Calculated properties

compound & space group & system & theory & remark & result \\
\hline
amorphous Al$_{2}$O$_{3}$ with 7.2 OH/nm² & - & reaction Mo(MeCp)(CO)2(NO) → Mo(MeCp)(CO)(NO)* + CO (Mo(MeCp)(CO)2(NO) = dicarbonyl(methylcyclopentadienyl)(nitrosyl)molybdenum), supercell area 1.11 nm², p$_{gas}$ = 10 Pa & transition-state theory on optB88-vdW//r2SCAN+rVV10 & r2SCAN+rVV10 missed its lab check on sticking probabilities; one patch of a glass that a learned potential made; the slab has a lower form & Arrhenius activation energy of the reaction from the adsorbed state at 250 °C 1.24 eV; log10 of the forward rate constant from the adsorbed state (s⁻¹) at 250 °C 0.0; log10(k_−1/s⁻¹) for the reverse step at 250 °C 7.2; log10 of the reaction probability at 250 °C -7.8 \\
isolated neutral V–Rb atom pair & - & most stable electronic state found & scalar-relativistic r2SCAN & - & ε$_{HOMO}$(R = 0.6 Å) -4.41 eV; ε$_{HOMO}$(R = 0.7 Å) -4.13 eV; ε$_{HOMO}$(R = 0.8 Å) -4.44 eV; ε$_{HOMO}$(R = 0.9 Å) -4.58 eV; ε$_{HOMO}$(R = 1 Å) -4.48 eV; ε$_{HOMO}$(R = 1.1 Å) -4.44 eV \\
bare Ru(0001) & - & reaction CCTBA → C12H9Co2O6* + H* (by C-H scission; CCTBA = dicobalt hexacarbonyl tert-butylacetylene), 1.01 nm² cell & optB88-vdW//r2SCAN+rVV10 & not checked against measurements & reaction energy from the separated reactants to the adsorbed products -6.31 eV \\
a shorted capacitor of polar (Pca21) HfO2 (111) between Si-ended CoSi2(111) electrodes & - & 6 cation planes thick, fluorite-type CoSi2 strained to fit the film, abrupt single-domain model, polarization counted from cubic fluorite & PBEsol on r2SCAN+rVV10 geometries & the same calculation in r2SCAN+rVV10 missed its lab check; the electrode is strained by up to 5.3%; includes any change in the interface's bonding & change in the interfacial barrier E$_{C}$ − E$_{F}$ on ferroelectric switching (P away from minus toward the electrode) -0.27 eV \\
the gas-phase reaction AlBrCl2 → AlBrCl + Cl & - & - & a collision-limit estimate on r2SCAN-D4//PBE0-D3(BJ) with Lindemann falloff & not checked against measurements & log10 of the upper limit to the rate constant in s⁻¹ at 300 °C in 100 Pa of N$_{2}$ -28.8 \\
wet-etch reaction in which liquid water breaks the Si-Si bond of silicon modeled as a SiH(SiH$_{3}$)$_{2}$-SiH$_{3}$ cluster & - & 3 additional explicit water molecules, pure water, direct pathway without an adduct & r2SCAN-D4/SMD//B3LYP-D4 & this method missed its lab check; the change with temperature is unreliable & decadic logarithm of the Eyring–Polanyi rate per bond in s⁻¹ at 80 °C in neat water -8.7; decadic logarithm of the Eyring–Polanyi rate per bond in s⁻¹ at 160 °C in neat water -6.1 \\
PF$_{3}$* → PF$_{2}$* + F* on the Si-terminated (10-11) surface of hexagonal MoSi$_{2}$ & - & - & r2SCAN+rVV10//rev-vdW-DF2 & the same calculation in rev-vdW-DF2 missed its lab check & barrier height from the adsorbed reactant to the transition state 0.48 eV; E$_{TS}$ − E(gas-phase reactant) -0.89 eV \\
amorphous 1:1:4 indium-gallium-zinc oxide & - & O atom (bonded to 2 In and 2 Zn; to 1 In, 1 Ga and 2 Zn without the defect; 2.52 Å from the defect) at interstitial H (charge -1; as H on metal; nearest metals Ga at 1.5 Å, In at 2.3 Å, Zn at 2.5 Å, Zn at 2.5 Å and Zn at 3.1 Å) & r2SCAN & not checked against measurements; a learned potential made the glass; usually not the lowest form at this charge; includes a lasting rearrangement of the glass; without the cell's charged background, about 0.2 eV higher per unit of positive charge; with the core hole its sign may differ & ΔE$_{B}$(O 1s, initial state) with respect to the pristine-film O average -0.18 eV; initial-state O 1s core-level binding energy shift relative to the same atom in the defect-free structure -0.27 eV \\
Al_Zn + H near the interface of amorphous HfO$_{2}$ on amorphous InGaZn$_{4}$O$_{7}$ & - & 6.8 Å into the a-InGaZn$_{4}$O$_{7}$ from interface 1 & HSE06 & one site in one model & total spin magnetization in charge state +2 0.00 μB \\
beta-Si3N4 & P63/m & C on N's site next to interstitial O, charge +1, Cs symmetry & r2SCAN & - & d(O–C) at the defect 1.239 Å; total spin moment m$_{spin}$ 0 μB \\
H_i defect in amorphous In-Ga-Zn oxide, cation ratio In:Ga:Zn = 4:1:1 & - & -1 charge state, H–In bond lengths 1.85 Å and 1.91 Å, shortest H···O distance 2.56 Å & r2SCAN & a learned potential made the glass; this method's wavenumbers just missed their lab check & ω$_{max}$ of H (harmonic) 1643 cm⁻¹; net Bader charge of H -0.44 e \\
C$_{2}$H$_{2}$(a) → 2 CH(a) over the Hf/N-terminated HfN(100) facet & - & - & RPBE//rev-vdW-DF2 & the program warned about an electronic state & barrier height from the adsorbed reactant to the transition state 2.96 eV; E$_{TS}$ − E(gas-phase reactant) 1.51 eV \\
amorphous SiO$_{2}$ with 4.1 F per nm², with adsorbed BCl$_{3}$ & - & coverage 0.69 per nm², reacted: split into BCl2 (on O) and Cl (on Si), 1 B-Cl bond opened & rev-vdW-DF2//r2SCAN+rVV10 & not checked against measurements; one small patch, and a learned potential made the glass; the surface is metastable, as it has a lower form; other products may be lower & energy of reactive adsorption from the gas phase, negative for exothermic adsorption -1.20 eV \\
bare wurtzite ZnO(10-10) & - & reaction Hf(NEtMe)4 → Hf(NEtMe)3* + NEtMe* (dissociative adsorption), 1.34 nm² cell & rev-vdW-DF2//r2SCAN+rVV10 & not checked against measurements; charge probably enters the slab's conduction band, so it's sensitive to the k-mesh and method; other bonds change too & energy of reaction, from isolated reactants to product -2.80 eV \\
polar orthorhombic Hf$_{0.5}$Zr$_{0.5}$O$_{2}$ with Ti substituting for 6.25% of the cations & - & (001) film, 0% biaxial strain, Hf$_{15}$Zr$_{15}$Ti$_{2}$O$_{64}$ SQS cell, homogeneous polarization switching via Pbcm with O crossing the cation planes & LDA & not checked against measurements & polarisation switching barrier 136.1 meV per formula unit; relative energy of the reversed state (initial state = 0, dopants not redistributed) 0.2 meV per formula unit; c-axis spontaneous polarization, half the polarization change on switching 67.0 μC/cm2 \\
one Cr atom on free-standing pristine monolayer 1T-ZrS2 & - & - & HSE06+rVV10 on r2SCAN+rVV10 geometries & the same calculation in r2SCAN+rVV10 missed its lab check; may not be converged & E$_{TS}$ − E$_{free}$ atom for penetration through the sheet 0.86 eV \\
Pt(111) with 0.9 F/nm² on the terrace & - & etch step *PtF3 + *F → PtF4(g) (the Pt is an adatom, and takes F from the terrace), 1.07 nm² supercell & RPBE//r2SCAN+rVV10 & not checked against measurements; its electronic state is in doubt & E$_{rxn}$ to the adsorbed product state -0.01 eV \\
gaseous AsO(OH) & - & name: hydroxooxoarsenic & ωB97M-V without VV10//ωB97X-D3(BJ) & - & μ$_{tot}$ 1.84 D \\
non-crystalline InGaZnO$_{4}$ formed by cooling at 270 kelvin per picosecond & - & Ga atom (bonded to 4 O; 3.26 Å from the defect) at an O vacancy holding one H (charge +1; as H on metal; the missing O was bonded to 1 In, 1 Ga and 2 Zn; nearest metals Ga at 1.9 Å, Zn at 2.4 Å, Zn at 2.5 Å, In at 2.8 Å and Ga at 3.3 Å) & r2SCAN & not checked against measurements; a learned potential made the glass; without the cell's charged background, about 0.2 eV higher per unit of positive charge; with the core hole its sign may differ & ΔE$_{B}$(Ga 1s, initial state) with respect to the pristine-film Ga average 0.43 eV; initial-state Ga 1s core-level binding energy shift relative to the same atom in the defect-free structure -0.08 eV \\
AlN & - & Hf-N pair ($\mathrm{Hf_{Al}}$–$\mathrm{N_{i}}$), charge state -2, Cs symmetry & r2SCAN & - & average N–Al bond length (3 bonds of the defect N, 72-site supercell, single k-point) 1.972 Å; total spin moment m$_{spin}$ 0 μB \\
gas-phase dissociation ScCp3 → ScCp2 + Cp & - & - & r2SCAN-D4//ωB97X-D3(BJ) & not checked against measurements & bond dissociation energy (BDE) at 0 K 2.93 eV \\
the reaction SiOC(CH3)(CHC(CH3)(O))* → acac* + Si* on Si-terminated IrSi(011) (axes b < a < c) & - & acac: acetylacetonate & harmonic transition-state theory on r2SCAN+rVV10//rev-vdW-DF2 & the same calculation in rev-vdW-DF2 missed its lab check on barriers & log10 of the forward rate coefficient in s⁻¹ at 200 °C 1.7; log10 of the forward rate coefficient in s⁻¹ at 300 °C 4.1; log10 of the forward rate coefficient in s⁻¹ at 400 °C 5.7; log10 of the reverse rate constant in s⁻¹ at 300 °C, per site at unit coverages 5.5 \\
freestanding ZrO$_{2}$ membrane with (010) faces and 6 cation layers, derived from the polar oIII polymorph (Pca2_1) & - & polar axis along c, 2 HF adsorbed on each surface per 27 Å² cell & r2SCAN+rVV10 & not checked against measurements; sensitive to the arrangement of H & ⟨M–F⟩ bond length of 2-coordinated F at the lower-vacuum-level termination 2.23 Å; mean Bader charge on F atoms coordinated by 2 cations on the lower-vacuum-level face -0.78 e; ⟨M–O⟩ bond length of 4-coordinated O at the lower-vacuum-level termination 2.21 Å; mean Bader charge on O atoms coordinated by 4 cations on the lower-vacuum-level face -1.33 e; average bond length d of OH with 2 cation neighbors on the lower-vacuum-level side 2.18 Å; average Bader charge of OH bridging 2 cations on the termination with the lower vacuum level -0.64 e \\
unpassivated, adsorbate-free Si(001) surface, 2×1 & - & reaction SiH2Cl2(g) → SiHCl2* + H* (dissociative adsorption) at neighbouring atoms of two dimers in one row (bare Si and bare Si), 2.36 nm² supercell & rev-vdW-DF2//r2SCAN+rVV10 & r2SCAN+rVV10 missed its lab check on barriers; the path was followed in a higher electronic state & activation energy with respect to the adsorbed reactant 0.26 eV; E$_{TS}$ relative to separated reactants -0.13 eV; activation energy of the reverse reaction 1.74 eV; E$_{a}$,overall (largest energy increase from any state to a later one) 0.26 eV \\
Rh_6 cluster on a 1T-SnS$_{2}$ monolayer & - & energetically best mounded or standing shape & r2SCAN+rVV10 & - & shortest Rh-Rh bond length in the cluster 2.42 Å; d$_{min}$ to surface S 2.14 Å; net atomic charge summed over the cluster, Bader method 0.72 e; total Hirshfeld spin moment of the cluster 0.1 μB; adhesion energy of the cluster to the support, without cluster relaxation energy (positive = attractive) 11.96 eV \\
additional O atom in a-Ta$_{75}$Si$_{25}$ & - & in one cell, at the most stable site, with nearby atoms Ta 2.11, Ta 2.11, Ta 2.14, Ta 2.16, Ta 2.16 Å away & r2SCAN & a learned potential made the glass & q$_{Bader}$(O) -1.36 e; approximate partial volume of O 4.1 Å3; maximum host-atom displacement (Ta atom) 0.70 Å \\
aminated monoclinic HfO2(001), with 3.8 bridging NH2 and 3.8 bridging OH per nm² & - & C atom (bonded to 2 C and N) of intact adsorbed aniline, coverage 0.95 per nm² & PBEsol ΔSCF on r2SCAN+rVV10 geometries & not checked against measurements; the surface is metastable, as it has a lower form & ΔBE(C 1s) vs. C bonded to N and 2 C in C6H5NH2(g) -0.75 eV \\
WSi$_{2}$ & I4/mmm & C11b phase, under uniaxial tensile stress along [001] & r2SCAN & - & small-strain Young's modulus 552 GPa \\
gas-phase formation of Ta(NH$_{2}$NH)I$_{4}$ and HI from TaI$_{5}$ and N$_{2}$H$_{4}$ by protonolysis & - & - & ωB97X-D3(BJ) & - & S(TS) − ΣS(isolated starting reactants) at 298 K and 1 bar for step 2 of 2 on the singlet path -168.7 J/(mol K); ΔZPE‡ relative to separated reactants (singlet path, step 2 of 2) -8.8 kJ mol⁻¹ \\
loss of one I atom from adsorbed SiI$_{3}$ to the Mo(110) surface, leaving SiI$_{2}$* and I* & - & - & harmonic transition-state theory on rev-vdW-DF2 & this method missed its lab check on barriers; a reactant or product has no intact minimum; further bonds break past the saddle & log10 of the forward rate coefficient in s⁻¹ at 200 °C 12.2; log10 of the forward rate coefficient in s⁻¹ at 300 °C 12.2; log10 of the forward rate coefficient in s⁻¹ at 400 °C 12.2 \\
gas-phase reaction AlHMe2 → AlMe + CH4 & - & - & PBE0-D3(BJ) & not checked against measurements & ΔH^‡(298 K), single step 293.9 kJ mol⁻¹; entropy of activation at 298 K and 1 bar (one step) -1 J/(mol K) \\
dissociative ionization of gaseous SOF into SF + O⁺ + 2 e⁻ by electron impact & - & - & CCSD(T)//ωB97X-D3(BJ) & not checked against measurements & thermochemical threshold E$_{th}$(0 K) 18.79 eV \\